Computed values

[DFT-PBEsol] CsVN2 in Fd-3m, -1% uniaxial strain along [110]: calculated smallest direct gap = 0.555 eV
[hybrid DFT (HSE06)] Br6 Ca1 Sb1 Tl1 in P312, #149: calculated smallest direct gap = 3.614 eV, hole mass (harmonic mean over directions) = 1.309 m_e
[DFT (r2SCAN)] C2 Ca1 O6 Pb1 in R3̄, #148: calculated smallest direct gap = 4.787 eV
[SCAN] Si4 Sn1 in I4̄m2, #119: calculated smallest direct gap = 0.431 eV
[TASK] Cd2 Hg3 S3 Se2 in Imm2, #44: calculated smallest direct gap = 0.826 eV
[DFT (LDA)] Mo2 S2 Se2 Te2 W1 in P3m1, #156, -3% biaxial strain in the (0001) plane, other dimensions held (remark: doubtful: the gap is so narrow that the bands may be crossed or inverted): calculated smallest direct gap = 0.672 eV
[evGW0@r2SCAN] Cs1 Nb1 O4 Rb2 in I4̄2m, #121, +3% shear strain between [001] and [100]: calculated smallest direct gap = 5.466 eV
[M08-SO] Hg3 Pb1 Se3 Te1 in Cm, #8: calculated smallest direct gap = 2.759 eV